Calculated properties

compound	case	functional	remark	result
reaction Al(CH3)(Cp)* → Al(CH3)* + (Cp)* on Al/Cu-terminated η2-CuAl(001) (axes b < c < a)	-	rev-vdW-DF2	the saddle has no imaginary mode on a rigid slab	dTS(Al-C), breaking bond 3.17 Å; ΔE_ZPE‡ for the forward reaction -0.01 eV
the reaction Al(C2H5)2(acac)* → Al(C2H5)(acac)* + C2H5* on Al-terminated NiAl(100)	acac: acetylacetonate	rev-vdW-DF2	-	dTS(Al-C), breaking bond 2.13 Å; abs(ν_imag) at the TS, rigid slab 58 cm⁻¹; Bader charge on the adsorbate in the transition state (net) -1.91 e; ΔE_ZPE‡ for the forward reaction 0.01 eV
the reaction Al(Cp)* → Al* + (Cp)* on Al-terminated Ni2Al3(10-11)	-	rev-vdW-DF2	-	dTS(Al-C), breaking bond 2.46 Å; abs(ν_imag) at the TS, rigid slab 60 cm⁻¹; Bader charge on the adsorbate in the transition state (net) -0.55 e; ΔE_ZPE‡ for the forward reaction -0.06 eV
Al(CH3)2F* dissociation into Al(CH3)F* and CH3* on the Al/Co-terminated CoAl(110) surface	-	rev-vdW-DF2	-	dTS(Al-C), breaking bond 2.49 Å; abs(ν_imag) at the TS, rigid slab 174 cm⁻¹; Bader charge on the adsorbate in the transition state (net) -0.26 e; ΔE_ZPE‡ for the forward reaction -0.02 eV